Computed values

| Crystal | Symmetry | System | Functional | Calculated VBM–CBM gap [eV] | measured |
|---|---|---|---|---|---|
| monoclinic Sn3ZrTe4S4 | P2/m | - | HSE06+D3(BJ) | 0.0 | - |
| HfVGa | P4/nmm | (100) surface, 5.5 Å film | HISS | 0.0 | - |
| orthorhombic NiB | Pnma | - | PBEsol+DMFT | 0.0 | NiB (Cmcm): band gap 0 eV (metallic, no gap) |
| TaNiAl2 | - | (110) film, about 8 Å thick (on the ordered crystal's own axes) | hybrid DFT (HSE06) | 0.0 | - |